Simulation summary

Bi2Zn2Ba (P-3m1), indium atom occupying a zinc lattice site, 1 in 12 by DFT (r2SCAN) => density of states within about 0.4 eV of the Fermi level 0.152 states/eV per atom
NiAl (P213) by DFT (r2SCAN) => density of states within about 0.4 eV of the Fermi level 0.370 states/eV per atom
CdZnSn2Sr2Sb4 (Cm) by hybrid DFT (HSE06) => density of states within about 0.4 eV of the Fermi level 0.103 states/eV per atom
SnAu3Ba2Sb4 (C222), calcium atom occupying a barium lattice site, 1 in 6 by DFT (PBEsol) => density of states within about 0.4 eV of the Fermi level 0.343 states/eV per atom
PtLaSi2 (Cmcm) by SG4 => density of states within about 0.4 eV of the Fermi level 0.373 states/eV per atom
Fe3Co2Ni7 (C2) by DFT (PBEsol) => density of states within about 0.4 eV of the Fermi level 0.848 states/eV per atom, spin polarisation near the Fermi level -47.85 %, largest spin moment on one atom 2.747 μB
Te3As4 (R-3m) by rVV10 (remark: doubtful) => density of states within about 0.4 eV of the Fermi level 0.199 states/eV per atom
B2 IrAl (Pm-3m), Sn substituting for Ir, 1 in 16 by hybrid DFT (HSE06) => density of states within about 0.4 eV of the Fermi level 0.266 states/eV per atom
In3Ga2PSb4 (R3m), Ge substituting for Sb (site 2 of 4), 1 in 16 by DFT (r2SCAN) => density of states within about 0.4 eV of the Fermi level 0.132 states/eV per atom
PdIn (Pm-3m), Cd substituting for Pd, 1 in 16 by DFT (r2SCAN) => density of states within about 0.4 eV of the Fermi level 0.314 states/eV per atom
Nb4Ta3 (I4/mmm), tungsten atom occupying a tantalum lattice site (site 1 of 2), 1 in 15 by DFT (r2SCAN) => density of states within about 0.4 eV of the Fermi level 1.303 states/eV per atom
Sn2PdCa (Cmcm) by DFT (r2SCAN) => density of states within about 0.4 eV of the Fermi level 0.331 states/eV per atom